Simulation summary

We ran PBE with harmonic solubility and trapping on H in Pd (8 ppm vacancies, 135°C, +1.2 GPa) (remark: positive pressure is hydrostatic tension) and found that its log10 of the apparent Sieverts' constant in mol/(m³ Pa^½) is 2.24.